compound, symmetry, case, method, density of states within about 0.4 eV of the Fermi energy [states/eV per atom], spin polarisation in the vicinity of the Fermi level [%], M_tot per cell [μB], highest spin magnetic moment among all atomic sites [μB]
tetragonal As1 Ca1 H1 Mn1, "P4/nmm, tetragonal", "neutral Ca vacancy, calculated in a cell of 32 atoms", SOGGA, 0.633, 1.83, 24.38, 3.178